Calculated properties

Crystal	Space group	Theory	Minimum palladium–germanium bond distance d_min [Å]	Minimum calcium–palladium bond distance d_min [Å]
Ca2Pd6Ge	#164	DFT-r2SCAN	2.44	2.95